Simulation summary

| Compound | Space group | Functional | Result |
|---|---|---|---|
| SnNa2GeP2 | P3m1 | r2SCAN+rVV10 | mean atoms-in-molecules (AIM) basin volume for Na 10.1 Å^3; mean atoms-in-molecules (AIM) basin volume for Sn 31.7 Å^3; mean atoms-in-molecules (AIM) basin volume for Ge 27.0 Å^3; mean atoms-in-molecules (AIM) basin volume for P 30.1 Å^3 |
| radium lanthanum molybdenum oxide Ra2LaMoO6 | C2/m | r2SCAN+U | mean atoms-in-molecules (AIM) basin volume for Ra 26.6 Å^3; mean atoms-in-molecules (AIM) basin volume for La 17.5 Å^3; mean atoms-in-molecules (AIM) basin volume for Mo 9.3 Å^3; mean atoms-in-molecules (AIM) basin volume for O 14.2 Å^3 |